1. hexagonal Zr$_{6}$CoIn$_{2}$ in P$\bar{6}$2m, No. 189, point defect Mg$_{In}$, x_Mg = 16.7%: DFT-PBEsol density of states within about 0.4 eV of the Fermi level 1.131 states/eV per atom
2. Ag2BeGeSe4 in I-4, Cl atom occupying a Se lattice site (Cl_Se), 1 out of 16: DFT-HSE06 lattice constant a 5.930 Å, lattice constant c 10.65 Å, mean distance from the doped site to its 4 nearest neighbours 2.691 Å, change in volume per atom 1.267 %